Computed values

Q: What does r2SCAN+rVV10 give for the etch step (*O)2(*S)SiF + HF(g) + NH3(g) → (*O)(*S)SiF2 + *OH + NH3(g) (HF breaking the Si-O back bond, with NH3 as the proton's relay; S in place of one of the site's O neighbours) on silanol-terminated alpha-cristobalite SiO2 (101) surface, 4.9 OH nm⁻², all single silanols (periodic surface cell, 1.63 nm² in area) (remark: not checked against measurements; a proton is already shared or passed in the adsorbed state)?
A: The E_coads of both molecules before reaction (negative if bound) is -1.75 eV.

Task: estimate the harmonic transition-state theory on RPBE//rev-vdW-DF2 result for bond cleavage in Ti(CH3)Cl3* giving Ti(CH3)Cl2* + Cl* on Si-terminated C54-TiSi2(111) after preadsorption of 17.6 H atoms nm⁻² (slab area 1.36 × 10⁻¹⁴ cm² per cell) (remark: the layer has a lower arrangement that the search missed; the barrier may be far too high, as the path may not begin at the reactant's lowest pose; the saddle has no imaginary mode on a rigid slab; the surface itself rearranges; the search may have missed a lower arrangement of the layer; may include a further rebuilding of the surface; may be too fast, as any rise to the separated fragments isn't counted).
Answer: log10(sr) at 300 °C, with sr the reactive sticking coefficient without blocking by the layer -18.7

Q: What does PBE0-D3(BJ)//ωB97X-D3(BJ) give for the reaction of Co(acac)2 with BCl3 in the gas phase to give Co(acac)Cl and BCl2OC(CH3)(CHC(CH3)(O)) (acac: acetylacetonate) (remark: not checked against measurements)?
A: The relative enthalpy of the transition state at 298 K, quartet path, step 2/2, versus separated reactants is -28.9 kJ/mol.

Q: What does r2SCAN give for an In atom (bonded to 4 O; to 5 O without the defect; 2.43 Å from the defect) at an O vacancy (charge 0; the missing O was bonded to 4 In; nearest metals In at 1.8 Å, In at 2.0 Å, In at 2.4 Å, In at 2.7 Å and In at 3.9 Å) in amorphous indium gallium zinc oxide with an atomic ratio of In:Ga:Zn = 10:1:1 (remark: not checked against measurements; a learned potential made the glass; with the core hole its sign may differ)?
A: The initial-state In 1s core-level shift (CLS) from the mean In binding energy in the defect-free film is 0.51 eV and the In 1s binding energy shift in the initial-state approximation, relative to the same atom without the defect is 0.51 eV.

Q: What does LAK on r2SCAN geometries give for an O atom (bonded to 3 In and 1 Ga; 1.53 Å from the defect) at an O vacancy (charge +2; the missing O was bonded to 2 In, 1 Ga and 1 Zn; nearest metals Ga at 2.0 Å, In at 2.1 Å, Zn at 2.2 Å, In at 2.2 Å and In at 3.4 Å) in amorphous In-Ga-Zn oxide (In:Ga:Zn = 3:2:1) (remark: such values missed their lab check; a learned potential made the glass)?
A: The C_Q(¹⁷O) is -4.46 MHz.

Task: estimate the ωB97M-V/SMD//B3LYP-D4 result for OH⁻ attack, with N(CH3)4⁺ present, on the B-O bond of the BSG cluster B(OH)F-OSi(OH)3 in water (explicit solvation by 3 extra waters, 1 molar etchant in preassociated form, associative channel) (remark: this method missed its lab check).
Answer: G_rel of the reactant complex (RC) at 25 °C, with the infinitely separated reactants set to zero -34.8 kJ/mol, G_rel of the B–O bond-forming, H-transfer transition state TS1 (25 °C, zero at separated reactants) -11.9 kJ/mol, relative Gibbs energy of the intermediate adduct (25 °C, separated reactants taken as zero) -72.8 kJ/mol, Gibbs free energy change ΔG on going from the separated reactants to the second TS (B–O scission) at 25 °C -16.2 kJ/mol and Gibbs free energy of the product complex relative to the separated reactants at 25 °C -40.1 kJ/mol

Task: estimate the PBEsol ΔSCF on r2SCAN+rVV10 geometries result for a Cl atom (bonded to Si; one of 5 alike) of intact adsorbed Si2Cl6 on OH- and NH-covered beta-phase Si3N4(0001) (6.0 and 6.0 per nm², respectively) (areal coverage of 0.67 per square nanometer) (remark: not checked against measurements; the surface is metastable, as it has a lower form; partly dissociated, with a bond stretched by over 18%; a bond of the surface opens).
Answer: Cl 2p3/2 binding energy minus that of Cl bonded to Si in gaseous Si2Cl6 -1.18 eV

Task: estimate the r2SCAN+rVV10 result for a surface O atom (bonded to H and Hf, and to Ta of the adsorbate; donating an H bond to O; level with the adsorbate-free surface's top heavy atom) beside the adsorbed product of the step O-H* + Ta(NMe2)5 → O-Ta(NMe2)4* + HNMe2 on amorphous HfO2 surface with OH at an areal density of 6.7 nm⁻² (areal coverage of 0.84 per square nanometer) (remark: one small patch, and a learned potential made the glass; the product may have lower forms).
Answer: length of the O–H bond 1.00 Å, length of the O–Hf bond 2.14 Å, distance from surface O to the bonded Ta atom of the adsorbate 2.12 Å and H···O distance of the donated hydrogen bond 1.62 Å

Q: What does r2SCAN give for Cl interstitial transport along the (11-22) twin in WC-structured TaN (remark: not checked against measurements; the defect's lowest form includes an antisite, and might come apart; some host atoms leave their sites in the lowest form)?
A: The minimum migration barrier over directions, relative to the bulk value is -3.73 eV and the migration barrier in the easiest direction minus the bulk's, plus the segregation energy is -12.95 eV.

Task: estimate the r2SCAN+rVV10 result for In_2 supported on the 0.5 ML (2×1) phase of O chemisorbed in the threefold hollows of Mo(110) (putative global minimum, unreacted with the surface) (remark: this method missed its lab check).
Answer: Eb/n relative to isolated adatoms (positive = attractive) 0.09 eV, detachment energy of one atom to an isolated adatom 0.18 eV and average binding energy per atom of the supported cluster, free-atom reference (positive = bound) 2.82 eV

Q: What does DD-r2SCAN give for the Co_Y defect in cubic Y2O3 (on Y bonded to 6 O at 2.28 Å on average, magnetization 3 μB per cell at charge +1 and 4 μB per cell at charge 0, not the lowest-energy form at charge +1) (remark: the same atoms are lower as another defect; the host also self-traps holes; from an extrapolated curve; such barriers missed their lab check, and real ones can be far lower)?
A: The classical activation energy for hole capture at charge 0, from the CC diagram is 0.01 eV.

Q: What does PBEsol give for the band of the bend of OH bonded to three Ti (the lower in wavenumber of 2 such; 5 modes per cell) on TiN(111) with a full layer of O where the next N would be and H on 1/3 of those O (computational cell 0.9 nm² in area) (remark: such values missed their lab check in r2SCAN+rVV10; an idealized termination)?
A: The intensity-weighted centroid of the harmonic frequencies is 604 cm-1.

Task: estimate the rev-vdW-DF2 result for cleavage of SiH2I2* into SiH2I* + I* on a CoSi2(111) slab terminated by Si and pre-covered by 3.6 CO per nm² (slab area 1.12 × 10⁻¹⁴ cm² per cell) (remark: this method missed its lab check on clean surfaces' barriers; any barrier to entering the layer is left out).
Answer: energy of the activated complex relative to the reactant in the gas phase -0.19 eV

Q: What does DD-PBE0 on HSE06 geometries give for a Mo_In-O_i pair in c-In2O3 (charge 0, spin 1/2, on the In site with 6 O at a mean 2.19 Å, about C1 symmetry, nucleus: In with 6 O at 2.12 to 2.22 Å, 3.32 Å from the atom with the most spin) (remark: the sign means little, as η is near 1)?
A: The CQ(¹¹⁵In) is -127 MHz.

Task: estimate the G0W0@ωB97X-D3(BJ)//ωB97X-D3(BJ) result for gaseous BH2F (name: fluoroborane).
Answer: binding energy of occupied level 1 counted down from the HOMO, degenerate levels counted once 12.9 eV, binding energy of occupied level 2 counted down from the HOMO, degenerate levels counted once 16.4 eV, binding energy of occupied level 3 counted down from the HOMO, degenerate levels counted once 16.7 eV, binding energy of occupied level 4 counted down from the HOMO, degenerate levels counted once 17.3 eV and binding energy of occupied level 5 counted down from the HOMO, degenerate levels counted once 19.9 eV

Task: estimate the HSE06 on r2SCAN geometries result for GeTe (space group R3m) (polar rhombohedral structure, in hydrostatic tension) (remark: on a coarse k-mesh that may miss the band edges).
Answer: energy gap Eg at the strain of maximum r2SCAN stress 0.93 eV